DFT (PBE) predicts that NbW2Mo (P2/m) (+1% biaxial strain in the (001) plane) has a density of states within about 0.2 eV of the Fermi level of 0.431 states/eV per atom, a mean Fermi velocity of 7.437 10⁵ m/s, an energy relative to the unstrained cell of 4.232 meV/atom and a mean in-plane stress, positive in tension of 4.060 GPa.
r2SCAN+rVV10 gives Pb₃SiC₂ (P3m1, #156) a density of states within about 0.2 eV of the Fermi level of 0.259 states/eV per atom.